At the DFT (PBEsol) level, Ta6ZrRu (I4/mmm) shows a volume of 17.3 Å^3/atom.

At the rSCAN level, ordered CdS0.5Se0.5 (P4/mmm) shows an E_form of -0.65 eV/atom.